Simulation summary

Ti$_{3}$C$_{2}$As in P6$_{3}$/mmc, neutral $\mathrm{V_{C}}$ center, 48-atom cell, from the pure elements
functional: HSE06
remark: doubtful: it includes the strain energy of another functional's geometry
E$_{f}$: 2.29 eV

CoNi$_{2}$Sn$_{4}$ in C2/m
functional: HSE03
electronic density of states near the Fermi level (within about 0.2 eV): 0.394 states/eV per atom

LaYSbBi in R3m
functional: WC
electronic density of states near the Fermi level (within about 0.4 eV): 0.194 states/eV per atom

TiMoC in R3m, $\mathrm{N_{C}}$ center (site 2 of 2), 1 in 8
functional: SevenNet-0 (machine-learned potential)
substitutional energy: -1.29 eV

TiMnFe4 in F-43m
functional: AM05
remark: doubtful
electronic density of states near the Fermi level (within about 0.4 eV): 0.869 states/eV per atom
degree of spin polarisation around E$_{F}$: 16.47 %
largest local spin magnetic moment μ$_{spin}$: 3.334 Bohr magnetons

ilmenite zinc metastannate, $\mathrm{Se_{Zn}}$ center, 1 in 8
functional: r2SCAN0
theoretical energy gap between occupied and unoccupied states: 2.691 eV

GdCr2Si2 in I4/mmm
functional: PBEsol
formation energy from the elements: -0.44 eV atom⁻¹

H$_{2}$MnAsO$_{5}$ in C2/c, neutral $\mathrm{As_{Mn}}$ center, 36-atom cell
functional: HSE06
remark: not the ground state
theoretical widest DOS gap near the Fermi level E$_{F}$: 2.377 eV
theoretical energy gap between occupied and unoccupied states: 2.377 eV
cell spin magnetic moment: 12 Bohr magnetons
largest local spin magnetic moment μ$_{spin}$: 3.473 Bohr magnetons

orthorhombic KNbO3, rubidium-for-potassium substitution, 1/6 substitution
functional: r2SCAN+SOC
substitutional energy: 0.41 eV

RbLiPbCl$_{6}$ (11$\bar{2}$0) in P312, 6.6 Å film
functional: LDA
VBM depth below vacuum: 7.32 eV

Ag$_{2}$GeTe$_{3}$ in Cc, $\mathrm{Si_{Ge}}$ center, 1 in 6
functional: r2SCAN
lattice parameter a: 7.600 Å
lattice parameter b: 13.54 Å
cell parameter along the c axis: 7.602 Å
average nearest-neighbor distance at the 4-coordinate dopant site: 2.556 Å
change in average atomic volume: -0.531 %

ZrTa$_{5}$Al$_{2}$C$_{4}$ in P$\bar{3}$m1, vanadium at the Ta position (site 3 of 3), 1 in 20
functional: PBEsol
substitutional energy: 0.69 eV

YCuOS in P4/nmm
functional: r2SCAN
harmonic average of the effective mass of holes over crystal directions: 0.890 m0

Ga5N2PAs2 in Cm, neutral N vacancy (site 1 of 2), 30-atom cell, from the pure elements
functional: MACE-MPA-0+D3(BJ) (machine-learned potential)
E$_{f}$: 1.13 eV

strontium oxide (SrO) in P6$_{3}$/mmc, (10$\bar{1}$1) surface, 14.9 Å film
functional: rVV10
CBM depth below vacuum: 3.09 eV
measured: SrO (Fm-3m): electron affinity 1 eV

NH$_{4}$At in P$\bar{4}$3m
functional: r2SCAN
effective mass of electrons: 0.23 m0

ordered LaPd$_{2}$In$_{0.5}$Al$_{1.5}$ in C222
functional: r2SCAN
electronic density of states near the Fermi level (within about 0.4 eV): 0.633 states/eV per atom

ZrMoSi4C6 in Pmm2, neutral Si vacancy (site 2 of 4), 48-atom cell, from the pure elements
functional: r2SCAN+SOC
remark: doubtful: it includes the strain energy of another functional's geometry
E$_{f}$: 5.49 eV

Fe$_{2}$PdMn$_{6}$ in C2/m
functional: PBEsol
remark: not the ground state; doubtful
volume per atom: 11.0 A^3/atom

Ru$_{2}$CoNiGe$_{4}$ (010) in Cm, 5.6 Å film
functional: r2SCAN
mean distance to the closest neighbouring atom: 2.359 Å
film thickness t from the outermost nuclear positions: 4.903 Å
shortest interatomic distance: 2.259 Å

TaIrZn$_{2}$ in F$\bar{4}$3m, $\mathrm{Cu_{Zn}}$ center (next to 4 Ir and 4 Zn), 1 in 16
functional: LDA
theoretical energy gap between occupied and unoccupied states: 0.000 eV

Cu$_{7}$Si in Fm$\bar{3}$m, $\mathrm{Ge_{Si}}$ center, 1 in 4
functional: GAM
remark: doubtful: it includes the strain energy of another functional's geometry
substitutional energy: 0.67 eV

ThP$_{2}$S$_{6}$ (100) in P4$_{2}$/m, 13.9 Å film
functional: r2SCAN+SOC
electron work function: 5.63 eV

YSc2N3 in Pmmn, (100) surface, 8.1 Å film
functional: HISS
theoretical E$_{gap}$: 1.24 eV

ordered Zr$_{0.5}$Ti$_{0.5}$TaSi$_{4}$ in Amm2, neutral $\mathrm{Si_{Ta}}$ center, 36-atom cell
functional: r2SCAN
electronic density of states near the Fermi level (within about 0.4 eV): 0.349 states/eV per atom

NiAu$_{2}$Ag$_{3}$Pd$_{6}$In$_{3}$ in Cm
functional: MACE-MPA-0 (machine-learned potential)
bulk elastic modulus: 99 GPa

Ti$_{8}$Mn$_{2}$Co$_{5}$Rh in I4/mmm
functional: r2SCAN
remark: doubtful
magnetic moment: 0.25 μ_B/atom

Ba$_{2}$MgF$_{6}$ (100) in I4/mmm, 6.0 Å film
functional: optPBE-vdW
CBM depth below vacuum: 2.28 eV

NbWMn4 in F-43m
functional: r2SCAN
lattice parameter a: 6.814 Å

ordered In$_{0.125}$Ga$_{0.875}$P$_{0.75}$Sb$_{0.25}$ in Pm, $\mathrm{Sn_{Sb}}$ center (next to 3 Ga and 1 In), 1 in 4
functional: MACE-MPA-0+D3(BJ) (machine-learned potential)
substitutional energy: 0.50 eV

AgRhF$_{4}$ in Cmmm, $\mathrm{Pd_{Rh}}$ center, 25% Pd
functional: HLE17
cell spin magnetic moment: 1.002 Bohr magnetons
largest local spin magnetic moment μ$_{spin}$: 1.060 Bohr magnetons

RbBS$_{3}$ in P2$_{1}$/c
functional: WC
remark: doubtful: it includes the strain energy of another functional's geometry
formation energy from the elements: -0.85 eV atom⁻¹